[DFT-r2SCAN] ZnIr4La (#187): wavelength (dip in reflectance) = 430 nm, reflectance (dip in reflectance) = 50 %
[DFT-r2SCAN] AlRuSc4 (#216): wavelength (dip in reflectance) = 670 nm, reflectance (dip in reflectance) = 53 %